Q: What does LDA+SOC give for LuCd$_2$ intermetallic [P6/mmm]?
A: The DOS within ~0.2 eV of E$_F$ is 0.599 states/eV per atom and the mean magnitude of the group velocity on the Fermi surface is 6.471 10⁵ m/s.

Task: estimate the r²SCAN result for CaAuZn$_3$ intermetallic [I4mm] (remark: without LO-TO splitting).
Answer: highest phonon wavenumber at q = 0 (without LO–TO splitting) 196 cm-1